Crystal, System, Functional, Nearest-neighbor distance from the molecule's Hf to surface Mo [angstrom], Nearest-neighbor distance from the molecule's Hf to surface O [angstrom], Hf height of the precursor above the pristine layer's top heavy atom [angstrom], net Bader charge of the adsorbed molecule [e]
"Mo(110), with half a layer of O in threefold hollows (2×1)", "HfCl4 adsorbed on a full inhibitor layer of (dimethylamino)trimethylsilane (bound by SiMe3(NMe2) → SiC3H9* + C2H6N*; 1.1 per nm²), less one molecule per cell,, 1.82 nm² cell", r2SCAN+rVV10, 3.15, 2.13, -0.9, -0.02